Computed values

gaseous Ni(MeCp), name: (methylcyclopentadienyl)nickel by r2SCAN-D4//ωB97X-D3(BJ) -> IE_v 6.35 eV
gaseous SnBr4, name: tin tetrabromide by B2GP-PLYP-D3(BJ)//ωB97X-D3(BJ) (remark: not checked against measurements) -> IE_v 10.98 eV, adiabatic IP 10.23 eV, vertical electron affinity EA_v 1.64 eV, electron affinity (adiabatic) 2.59 eV, E(neutral) − E(anion) at the anion's equilibrium geometry 3.46 eV
gaseous MoClBr4, name: tetrabromochloromolybdenum by CCSD(T)//ωB97X-D3(BJ) (remark: not checked against measurements) -> IE_v 8.84 eV, vertical electron affinity EA_v 3.42 eV, electron affinity (adiabatic) 4.21 eV, E(neutral) − E(anion) at the anion's equilibrium geometry 4.20 eV
gaseous AlCl2(NCO), name: dichloro(isocyanato)aluminium by B2GP-PLYP-D3(BJ)//ωB97X-D3(BJ) (remark: not checked against measurements) -> IE_v 11.57 eV, adiabatic IP 11.11 eV, electron affinity (adiabatic) 1.37 eV, E(neutral) − E(anion) at the anion's equilibrium geometry 2.69 eV
gaseous GaH2(NHMe), name: dihydrido(methylamido)gallium by ωB97M-V//ωB97X-D3(BJ) -> IE_v 8.89 eV
gaseous AsF2Cl, name: chlorodifluoroarsine by PBE0-D3(BJ)//ωB97X-D3(BJ) -> IE_v 11.69 eV
gaseous AlMe2(CF3), name: dimethyl(trifluoromethyl)aluminium by ωB97M-V//ωB97X-D3(BJ) -> IE_v 10.64 eV, adiabatic IP 9.40 eV
gaseous In(O)H, name: hydridooxoindium by PBE0-D3(BJ)//ωB97X-D3(BJ) (remark: not checked against measurements) -> IE_v 9.11 eV, adiabatic IP 8.88 eV, electron affinity (adiabatic) 0.97 eV, E(neutral) − E(anion) at the anion's equilibrium geometry 1.87 eV
gaseous InEtCl, name: chloro(ethyl)indium by ωB97M-V//ωB97X-D3(BJ) (remark: not checked against measurements) -> IE_v 7.75 eV, adiabatic IP 6.82 eV, vertical electron affinity EA_v 1.63 eV, electron affinity (adiabatic) 2.05 eV, E(neutral) − E(anion) at the anion's equilibrium geometry 2.28 eV
gaseous Si(NMe2)2(OEt), name: bis(dimethylamido)(ethoxo)silicon by B2GP-PLYP-D3(BJ)//ωB97X-D3(BJ) (remark: not checked against measurements) -> IE_v 6.64 eV, adiabatic IP 5.13 eV, vertical electron affinity EA_v 0.22 eV, electron affinity (adiabatic) 1.05 eV, E(neutral) − E(anion) at the anion's equilibrium geometry 1.74 eV
gaseous PH2(NHtBu), name: (tert-butylamino)phosphine by PBE0-D3(BJ)//ωB97X-D3(BJ) (remark: not checked against measurements) -> IE_v 8.78 eV, adiabatic IP 7.72 eV
gaseous SiMe3(OCH2CF3), name: trimethyl(2,2,2-trifluoroethoxy)silane by ωB97M-V//ωB97X-D3(BJ) (remark: not checked against measurements) -> IE_v 10.17 eV, adiabatic IP 9.41 eV